Calculated properties

compound & system & functional & remark & A_iso(⁶⁷Zn) [MHz] & zinc-67 principal hyperfine parameter A of smallest magnitude [MHz] & principal ⁶⁷Zn HFCC (middle in magnitude) [MHz] & zinc-67 principal hyperfine parameter A of largest magnitude [MHz] \\
\hline
non-crystalline In–Ga–Zn oxide with [In]:[Ga]:[Zn] = 1:1:4 & Zn atom (neighbours O at 1.97, 1.98, 1.99 and 2.01 Å; nearest metal Ga at 2.83 Å; 5.25 Å from the defect) at an O vacancy holding one H (charge 0; as H on metal; the missing O was bonded to 4 Zn; nearest metals Zn at 1.5 Å, Zn at 2.3 Å, Zn at 2.9 Å, Zn at 3.1 Å and Zn at 3.2 Å) & r²SCAN & not checked against measurements; a learned potential made the glass; it may ionize in a larger cell; the isotropic part lacks core polarization; this form is never the stable one in HSE06 & 29.2 & 28.5 & 28.6 & 30.4 \\
amorphous In-Zn oxide (In:Zn = 1:5) & Zn atom (neighbours O at 1.87, 1.91, 1.98 and 2.01 Å; nearest metal Zn at 2.77 Å; 3.29 Å from the defect) at interstitial H (charge 0; as H on metal; nearest metals Zn at 1.7 Å, Zn at 1.8 Å, Zn at 2.1 Å, Zn at 3.0 Å and Zn at 3.1 Å) & r²SCAN & a learned potential made the glass; the structure isn't a minimum in HSE06; the isotropic part lacks core polarization; this form is never the stable one in HSE06 & -7.9 & -5.5 & -8.1 & -10.2 \\
amorphous Ga-Zn oxide (Ga:Zn = 1:5) & Zn atom (neighbours O at 1.90, 1.90, 2.09 and 2.13 Å; nearest metal Ga at 2.74 Å; 2.23 Å from the defect) at an O vacancy (charge +1; the missing O was bonded to 1 Ga and 3 Zn; nearest metals Ga at 1.5 Å, Zn at 1.9 Å, Zn at 2.2 Å, Zn at 2.3 Å and Zn at 3.4 Å) & r²SCAN & not checked against measurements; a learned potential made the glass; the isotropic part lacks core polarization; this form is never the stable one in HSE06 & -11.5 & -9.3 & -11.4 & -13.9 \\
amorphous InZnO_x (In/Zn = 1/3) & Zn atom (neighbours O at 1.91, 1.95 and 1.96 Å; nearest metal Zn at 2.84 Å; 2.03 Å from the defect) at an O vacancy (charge +1; the missing O was bonded to 1 In and 3 Zn; nearest metals Zn at 1.9 Å, Zn at 2.0 Å, Zn at 2.1 Å, In at 2.2 Å and Zn at 3.1 Å) & LAK on r2SCAN geometries & not checked against measurements; a learned potential made the glass; it may ionize in a larger cell; the isotropic part lacks core polarization; this form is never the stable one in HSE06 & 52.1 & 44.1 & 48.0 & 64.2 \\
non-crystalline In–Ga–Zn oxide with [In]:[Ga]:[Zn] = 1:1:2 & Zn atom (neighbours O at 1.89, 1.93 and 1.94 Å; nearest metal Zn at 2.92 Å; 1.82 Å from the defect) at an O vacancy (charge +1; the missing O was bonded to 1 In, 1 Ga and 2 Zn; nearest metals Zn at 1.8 Å, In at 2.0 Å, Zn at 2.3 Å, Ga at 2.5 Å and Zn at 3.2 Å) & HSE06 on r2SCAN geometries & not checked against measurements; a learned potential made the glass; it may ionize in a larger cell; the isotropic part lacks core polarization; this form is never the stable one in HSE06 & 149 & 142 & 143 & 163 \\
amorphous GaZnO_x (Ga/Zn = 5/1) & Zn atom (neighbours O at 1.89, 1.91 and 1.93 Å; nearest metal Ga at 2.97 Å; 2.3 Å from the defect) at an O vacancy (charge +1; the missing O was bonded to 1 Ga and 2 Zn; nearest metals Ga at 1.9 Å, Zn at 2.3 Å, Zn at 2.5 Å, Ga at 3.3 Å and Ga at 3.5 Å) & HSE06 on r2SCAN geometries & not checked against measurements; a learned potential made the glass; the isotropic part lacks core polarization; this form is never the stable one in HSE06 & 27.1 & 24.3 & 24.5 & 32.4 \\
non-crystalline In–Ga–Zn oxide with [In]:[Ga]:[Zn] = 3:2:1 & Zn atom (neighbours O at 1.90, 2.05 and 2.07 Å; H at 1.74 Å; nearest metal Zn at 2.83 Å; 1.74 Å from the defect) at an O vacancy holding one H (charge 0; as H on metal; the missing O was bonded to 1 In, 1 Ga and 1 Zn; nearest metals Ga at 1.9 Å, In at 2.0 Å, Zn at 2.3 Å, In at 2.8 Å and Ga at 3.0 Å) & HSE06 on r2SCAN geometries & not checked against measurements; a learned potential made the glass; it may ionize in a larger cell; the isotropic part lacks core polarization; this form is never the stable one in HSE06 & 35.5 & 33.7 & 34.1 & 38.6 \\
non-crystalline In–Ga–Zn oxide with [In]:[Ga]:[Zn] = 1:2:1 & Zn atom (neighbours O at 1.87, 1.95 and 1.96 Å; nearest metal Ga at 2.98 Å; 1.88 Å from the defect) at an O vacancy (charge +1; the missing O was bonded to 2 Ga and 1 Zn; nearest metals Ga at 1.9 Å, Zn at 1.9 Å, Ga at 1.9 Å, Ga at 3.1 Å and Ga at 3.3 Å) & HSE06 on r2SCAN geometries & not checked against measurements; a learned potential made the glass; the structure isn't a minimum in HSE06; the isotropic part lacks core polarization; this form is never the stable one in HSE06 & 38.3 & 31.6 & 33.5 & 49.7 \\
amorphous-phase InGaZnO4 & Zn atom (neighbours O at 1.86 and 1.92 Å; nearest metal Ga at 2.70 Å; 1.83 Å from the defect) with the most spin in its sphere at an O vacancy (charge +1; the missing O was bonded to 1 Ga and 2 Zn; nearest metals Zn at 1.8 Å, Ga at 1.8 Å, Zn at 2.3 Å, Zn at 2.6 Å and Zn at 3.2 Å) & HSE06 on r2SCAN geometries & not checked against measurements; a learned potential made the glass; it may ionize in a larger cell; the isotropic part lacks core polarization; this form is never the stable one in HSE06 & 342 & 330 & 335 & 361 \\
amorphous GaZnO_x (Ga/Zn = 2/1) & Zn atom (neighbours O at 1.96, 1.99, 2.00, 2.08 and 2.19 Å; nearest metal Ga at 2.79 Å; 4.41 Å from the defect) at interstitial H (charge 0; as H on metal; nearest metals Zn at 1.7 Å, Zn at 1.8 Å, Zn at 2.1 Å, Ga at 3.3 Å and Ga at 3.5 Å) & HSE06 on r2SCAN geometries & a learned potential made the glass; the isotropic part lacks core polarization; this form is never the stable one in HSE06 & -26.5 & -22.7 & -23.6 & -33.1 \\
non-crystalline In–Ga–Zn oxide with [In]:[Ga]:[Zn] = 2:1:2 & Zn atom (neighbours O at 1.92, 1.94, 2.01 and 2.04 Å; H at 1.75 Å; nearest metal Ga at 2.91 Å; 1.75 Å from the defect) at interstitial H (charge 0; as H on metal; nearest metals Zn at 1.7 Å, Zn at 1.8 Å, In at 2.9 Å, In at 3.3 Å and In at 3.5 Å) & r²SCAN & a learned potential made the glass; the structure isn't a minimum in HSE06; the isotropic part lacks core polarization; this form is never the stable one in HSE06 & -55.1 & -37.5 & -52.1 & -75.8 \\
amorphous GaZnO_x (Ga/Zn = 1/2) & Zn atom (neighbours O at 1.97, 1.98, 2.01, 2.15 and 2.36 Å; nearest metal Zn at 2.76 Å; 4.82 Å from the defect) at interstitial H (charge 0; as a hydroxyl; nearest metals Ga at 2.4 Å, Zn at 2.5 Å, Ga at 2.6 Å, Zn at 2.7 Å and Zn at 2.8 Å) & LAK on r2SCAN geometries & not checked against measurements; a learned potential made the glass; the isotropic part lacks core polarization; this form is never the stable one in HSE06 & 13.5 & 12.8 & 13.1 & 14.6 \\
amorphous In-Zn oxide (In:Zn = 1:2) & Zn atom (neighbours O at 1.90, 1.91 and 2.06 Å; nearest metal Zn at 2.86 Å; 1.9 Å from the defect) at an O vacancy (charge +1; the missing O was bonded to 1 In and 2 Zn; nearest metals Zn at 1.9 Å, In at 2.0 Å, Zn at 2.9 Å, Zn at 3.3 Å and Zn at 3.4 Å) & LAK on r2SCAN geometries & not checked against measurements; a learned potential made the glass; it may ionize in a larger cell; the isotropic part lacks core polarization; this form is never the stable one in HSE06 & 96.0 & 87.0 & 93.0 & 108 \\
non-crystalline In–Ga–Zn oxide with [In]:[Ga]:[Zn] = 4:2:3 & Zn atom (neighbours O at 1.92, 1.96, 1.99 and 2.02 Å; nearest metal Ga at 3.07 Å; 2.33 Å from the defect) at an O vacancy (charge +1; the missing O was bonded to 1 In, 1 Ga and 1 Zn; nearest metals Ga at 1.9 Å, Zn at 2.3 Å, In at 2.6 Å, Zn at 3.0 Å and In at 3.5 Å) & r²SCAN & not checked against measurements; a learned potential made the glass; it may ionize in a larger cell; the isotropic part lacks core polarization; this form is never the stable one in HSE06 & -7.0 & -3.0 & -8.2 & -9.6 \\
amorphous InZnO_x (In/Zn = 5/1) & Zn atom (neighbours O at 1.94, 1.96 and 1.96 Å; nearest metal In at 2.77 Å; 2.12 Å from the defect) at an O vacancy (charge +1; the missing O was bonded to 2 In and 1 Zn; nearest metals In at 1.6 Å, Zn at 2.1 Å, In at 2.5 Å, In at 2.6 Å and Zn at 2.7 Å) & HSE06 on r2SCAN geometries & not checked against measurements; a learned potential made the glass; it may ionize in a larger cell; the isotropic part lacks core polarization; this form is never the stable one in HSE06 & 83.6 & 75.9 & 78.0 & 97.0 \\
amorphous In-Ga-Zn oxide (In:Ga:Zn = 1:3:2) & Zn atom (neighbours O at 1.94, 1.97, 2.01 and 2.02 Å; nearest metal Ga at 3.17 Å; 5.7 Å from the defect) at an O vacancy holding one H (charge 0; as H on metal; the missing O was bonded to 1 In, 1 Ga and 2 Zn; nearest metals Ga at 1.6 Å, Zn at 1.9 Å, In at 2.6 Å, Zn at 2.6 Å and Zn at 3.6 Å) & r²SCAN & not checked against measurements; a learned potential made the glass; it may ionize in a larger cell; the isotropic part lacks core polarization; this form is never the stable one in HSE06 & 16.0 & 15.1 & 15.4 & 17.4 \\
amorphous GaZnO_x (Ga/Zn = 1/1) & Zn atom (neighbours O at 1.98, 2.03, 2.07, 2.09 and 2.16 Å; nearest metal Ga at 2.92 Å; 4.75 Å from the defect) at an O vacancy holding one H (charge 0; as H on metal; the missing O was bonded to 2 Ga and 1 Zn; nearest metals Ga at 1.8 Å, Ga at 2.0 Å, Zn at 2.4 Å, Ga at 3.6 Å and Ga at 3.7 Å) & HSE06 on r2SCAN geometries & not checked against measurements; a learned potential made the glass; the isotropic part lacks core polarization; this form is never the stable one in HSE06 & 9.0 & 8.2 & 8.7 & 10.2 \\
non-crystalline In–Ga–Zn oxide with [In]:[Ga]:[Zn] = 1:3:6 & Zn atom (neighbours O at 1.85, 1.88 and 1.92 Å; nearest metal Zn at 2.89 Å; 4.51 Å from the defect) at an O vacancy (charge +1; the missing O was bonded to 2 Ga and 1 Zn; nearest metals Ga at 1.7 Å, Ga at 1.7 Å, Zn at 2.0 Å, Zn at 3.1 Å and Zn at 3.5 Å) & LAK on r2SCAN geometries & not checked against measurements; a learned potential made the glass; the isotropic part lacks core polarization; this form is never the stable one in HSE06 & 14.9 & 14.1 & 14.6 & 16.2 \\
amorphous In-Ga-Zn oxide (In:Ga:Zn = 5:1:6) & Zn atom (neighbours O at 1.96, 1.97, 1.98 and 2.11 Å; H at 1.74 Å; nearest metal Zn at 2.90 Å; 1.74 Å from the defect) at interstitial H (charge 0; as H on metal; nearest metals Zn at 1.7 Å, In at 2.5 Å, Zn at 3.1 Å, In at 3.1 Å and In at 3.3 Å) & HSE06 on r2SCAN geometries & a learned potential made the glass; the structure isn't a minimum in HSE06; the isotropic part lacks core polarization; this form is never the stable one in HSE06 & -81.0 & -71.0 & -74.0 & -96.0 \\
non-crystalline In–Ga–Zn oxide with [In]:[Ga]:[Zn] = 1:4:1 & Zn atom (neighbours O at 1.92, 1.96 and 1.98 Å; H at 1.70 Å; nearest metal Ga at 2.88 Å; 1.7 Å from the defect) at an O vacancy holding one H (charge 0; as H on metal; the missing O was bonded to 1 In, 1 Ga and 1 Zn; nearest metals Ga at 1.7 Å, In at 1.8 Å, Zn at 2.1 Å, Ga at 3.5 Å and Zn at 3.6 Å) & r²SCAN & not checked against measurements; a learned potential made the glass; it may ionize in a larger cell; the isotropic part lacks core polarization; this form is never the stable one in HSE06 & 104 & 97.0 & 98.0 & 116 \\
non-crystalline In–Ga–Zn oxide with [In]:[Ga]:[Zn] = 3:1:1 & Zn atom (neighbours O at 1.92, 1.96, 2.08, 2.08 and 2.19 Å; nearest metal Zn at 2.61 Å; 3.9 Å from the defect) at interstitial H (charge 0; as H on metal; nearest metals In at 1.9 Å, Ga at 2.0 Å, Zn at 2.4 Å, In at 3.5 Å and Zn at 3.6 Å) & HSE06 on r2SCAN geometries & a learned potential made the glass; the structure isn't a minimum in HSE06; the isotropic part lacks core polarization; this form is never the stable one in HSE06 & -20.7 & -16.6 & -21.2 & -24.3 \\